First-principles data

| Compound | Case | Theory | Remark | Aluminum 2p3/2 core-electron binding energy shift (ΔCEBE) from the same level in the substrate [eV] |
|---|---|---|---|---|
| a-Al<sub>2</sub>O<sub>3</sub> with F coverage of 7.2 nm⁻² | surface Al atom (bonded to F and 4 O, and to O of the adsorbate; 1.7 Å below the adsorbate-free surface's top heavy atom) beside intact adsorbed iPrOH, adsorbate coverage of 0.90 per nm² | PBEsol ΔSCF on r2SCAN+rVV10 geometries | its lab check passed, but had no case like this; one small patch, and a learned potential made the glass; the surface is metastable, as it has a lower form | 0.60 |
| AlN(0001), with three F for every four top Al atoms | Al atom (in C2H6Al; bonded to 2 C, and to 2 F of the surface) of reacted AlMe2Cl (split into C2H6Al (on Al and F) and Cl (on Al)), coverage 1.00 per nm² | HSE06 ΔSCF on r2SCAN+rVV10 geometries | its lab check passed, but had no case like this; the slab has an unscreened polarization field; the slab's own field lowers the top's lines by roughly 0.55 eV against the substrate's; other products may be lower | 1.46 |